DFT results

According to r2SCAN+rVV10, a 4-layer stack of WSi2N4 in AbBcBbA BcCaCcB CaAbAaC BcCaCcB stacking (registry given bottom first, anions in caps) (remark: not checked against measurements) has a valence band maximum relative to the vacuum above (at Γ) of -5.074 eV, a share of the valence band maximum on layer 1 from the bottom of 90 %, a share of the valence band maximum on layer 2 from the bottom of 10 %, a share of the valence band maximum on layer 3 from the bottom of 0.00 %, a share of the valence band maximum on layer 4 from the bottom of 0.00 % and a conduction band minimum relative to the vacuum above (at K) of -3.094 eV.